According to PBEsol+U, MgMnMo2O8 (P2, #3) (-0.5% biaxial strain in the (010) plane) has a net magnetic moment μ of 0.4 μB/atom.
At the LDA level, RuAg3Co2 (P3m1, #156) (on the lattice of RuNi3Co2) shows a net magnetic moment μ of 0.4 μB/atom.
According to MVS, Co2Pd2Si (Cmmm) has a net magnetic moment μ of 0.7 μB/atom.
According to LDA, MnFe2Cd (P4/mmm) has a net magnetic moment μ of 1.5 μB/atom.
At the PBEsol level, Gd3Co2Zn (P4/mmm) (remark: doubtful) shows a net magnetic moment μ of 3.4 μB/atom.
According to PBEsol+SOC, YbFeIn5 (P4/mmm, #123) (remark: not the ground state; 4f moments left out) has a net magnetic moment μ of 0.2 μB/atom.
According to MS-PBEl, BaPbMnZn2As2O2 (I4mm, #107) has a net magnetic moment μ of 0.5 μB/atom.
According to HSE06, CrMoN2 (Cm) has a net magnetic moment μ of 0.0 μB/atom.
According to PBEsol, Cd2MnReO6 (Fm-3m, #225) (remark: doubtful) has a net magnetic moment μ of 0.2 μB/atom.
At the PBEsol level, Co2AgNi2Al5 (Amm2) shows a net magnetic moment μ of 0.1 μB/atom.
According to PBEsol, Cr2Ni2AgAu3 (Fmmm) has a net magnetic moment μ of 1.0 μB/atom.
At the r2SCAN level, Rb2MoF6 (P-3m1, #164) (on the lattice of Cs2MoF6) shows a net magnetic moment μ of 0.2 μB/atom.
According to BEEF-vdW, MoCrPt6 (P4/mmm) (+3% biaxial strain in the (100) plane) has a net magnetic moment μ of 0.5 μB/atom.
According to MN15-L, Hf3VSe8 (R-3m) (remark: doubtful) has a net magnetic moment μ of 0.1 μB/atom.
At the PBEsol level, Mn2Zr2CSn2 (I4/mmm, #139) (on the lattice of Mn2Zr2CGe2) shows a net magnetic moment μ of 0.3 μB/atom.
According to LDA, CoPd3 (R-3m) (at 5 GPa) has a net magnetic moment μ of 0.7 μB/atom. Measurements on CoPd3 (phase not stated) at ambient pressure find a saturation moment per atom of 0.85 μB (extrapolated to 0 K and infinite field, magnetic induction).
According to LDA (VWN), Fe6AlGe (P-6m2) (spins alternating (0001) planes) has a net magnetic moment μ of 0.0 μB/atom.
At the HSE06 level, Co6NiGe4 (P3m1, #156) shows a net magnetic moment μ of 0.7 μB/atom.
According to r²SCAN+rVV10, CrP2Se6 (R3) (+3% biaxial strain in the (0001) plane, other dimensions held) has a net magnetic moment μ of 0.2 μB/atom.
According to PBEsol+U, Mg4NiO5 (C2/m, #12) (spins parallel) has a net magnetic moment μ of 0.2 μB/atom.
At the HSE06 level, Cs2RbFeF6 (I4/m, #87) (spins alternating (110) planes) shows a net magnetic moment μ of 0.0 μB/atom.
According to BEEF-vdW, ScCr5N6 (C2/m, #12) (at 4 GPa) has a net magnetic moment μ of 1.1 μB/atom.
According to HSE12s, MnFePtCo (Imm2) (-1.2% uniaxial strain along [100]) (remark: doubtful: it relaxed to a cell whose proportions differ from the given one's by over 8%) has a net magnetic moment μ of 0.0 μB/atom.
At the r2SCAN level, KGdTe4 (P4/nbm, #125) shows a net magnetic moment μ of 1.2 μB/atom.